Crystal, Symmetry, Case, Method, Result, experiment
SiO2, Cc, "Ge substituting for Si (site 2 of 2), 1 in 16", PBEsol, length of lattice vector a 5.073 Å; lattice constant b 8.729 Å; lattice constant c 8.378 Å; mean distance between the dopant and its 4 nearest neighbours 1.736 Å; volume change per atom 0.535 %, -
Hf2GaC, R-3m, -, r²SCAN, length of lattice vector a 3.279 Å; lattice constant c 20.78 Å; crystal density 11.30 g/cm³; avg. NN distance rNN 2.429 Å; minimum atomic pair distance r_min 2.269 Å, -
LaFe5Al7, C2, "Au(Fe) (next to 7 Al and 3 Fe), sublattice concentration 1/10", PBEsol, length of lattice vector a 10.09 Å; lattice constant b 8.731 Å; lattice constant c 5.026 Å; mean distance between the dopant and its 10 nearest neighbours 2.667 Å; volume change per atom 2.424 %, -
Ag4CuIn, P4/mmm, "Au substituting for Ag (13-fold site), 1 in 16", r²SCAN, length of lattice vector a 2.982 Å; lattice constant c 11.62 Å; mean distance between the dopant and its 13 nearest neighbours 2.878 Å; volume change per atom 0.049 %, -
Ga2S2Te, Cc, -, HSE06, length of lattice vector a 11.63 Å; lattice constant b 7.093 Å; lattice constant c 7.492 Å; crystal density 4.171 g/cm³; avg. NN distance rNN 2.320 Å; angle β between the conventional lattice vectors a and c 121.4 deg, -
alpha-quartz GeO2, P3121, "W substituting for Ge, 1 in 9", HSE06, length of lattice vector a 5.054 Å; lattice constant c 5.804 Å; mean distance between the dopant and its 4 nearest neighbours 1.905 Å; volume change per atom 3.175 %, -
Co2ZnGe, P4/mmm, "Cu(Co), sublattice concentration 1/16", r²SCAN, length of lattice vector a 2.859 Å; lattice constant c 5.749 Å; mean distance between the dopant and its 14 nearest neighbours 2.664 Å; volume change per atom 2.309 %, -
Ba2AuP, I4/mmm, -, r²SCAN, length of lattice vector a 5.570 Å; lattice constant c 7.875 Å; crystal density 6.832 g/cm³; avg. NN distance rNN 3.410 Å; mean P–neighbor distance (8 nearest neighbors) 3.410 Å, -
IrRh6Zn, P4/mmm, -, r²SCAN, length of lattice vector a 3.801 Å; lattice constant c 7.615 Å, -
ErTlSe2, R-3m, -, PBEsol, length of lattice vector a 4.129 Å; lattice constant c 22.23 Å; crystal density 8.039 g/cm³; avg. NN distance rNN 2.934 Å; minimum atomic pair distance r_min 2.839 Å, "a = 4.17, c = 23.2 Å (α-NaFeO2 type); ErTlSe2 (monoclinic): density = 7.56 g/cm³ (X-ray)"
Tl2SeCl2Br4, I4/m, -, PBEsol, length of lattice vector a 7.215 Å; lattice constant c 9.824 Å, -
CrMnRuAs, F-43m, -, r²SCAN, length of lattice vector a 6.134 Å; crystal density 8.143 g/cm³; avg. NN distance rNN 2.656 Å; minimum atomic pair distance r_min 2.656 Å, -